DFT results

Formula & Space group & System & Functional & Result \\
\hline
Sr4CaO5 & I4/m & (110) surface, 5.6 Å film & PBEsol & electron affinity 1.29 eV \\
MgLaNi2Ga2 & P-3m1 & (11-20) surface, 6.3 Å film & vdW-DF-C09 & density of states within about 0.2 eV of the Fermi level 0.836 states/eV per atom \\
Ni5Si (nickel silicide) & - & film, in (010) orientation,, about 11 Å thick, with Cu for the outermost Ni & r2SCAN & work function 4.39 eV \\
Mo2Se3Te & No. 12 & two-dimensional crystal, 1 layer & HSE06+D3 & cleavage energy 0.35 J/m2 \\